Calculated properties

DFT (r2SCAN) predicts that Zn2AuInSn2Te8 (#81) has a formation enthalpy of -0.32 eV atom⁻¹.
hybrid DFT (HSE06) gives Y3NbO7 (C2221) a formation enthalpy of -3.49 eV atom⁻¹.
DFT (r2SCAN) gives NiO2 (#136) (no spin) a formation enthalpy of -0.76 eV atom⁻¹.
DFT (r2SCAN) predicts that Mn3Fe2 (#213) has a formation enthalpy of 0.11 eV atom⁻¹.
hybrid DFT (HSE06) predicts that Rb4KTlCd2Ga2Se8 (#4) has a formation enthalpy of -1.03 eV atom⁻¹.
hybrid DFT (HSE06) gives MgZn5N4 (#5) a formation enthalpy of -0.03 eV atom⁻¹.
r2SCAN+U gives scheelite-type SrMoO4 (I41/a) a formation enthalpy of -2.68 eV atom⁻¹. As measured, it has a formation enthalpy of -1544 kJ/mol, or -2.667 eV/atom.
DFT (r2SCAN) predicts that LaTaO4 (#33) has a formation enthalpy of -3.52 eV atom⁻¹.